DFT results

the gas-phase dissociative electron attachment e⁻ + Htriaz → (CH3)2CHNN⁻ (as loosely held pieces) + NHiPr, parent molecule: 1,3-diisopropyltriazene; PBE0-D3(BJ)//ωB97X-D3(BJ) (remark: not checked against measurements); thermochemical threshold energy at 0 K 1.54 eV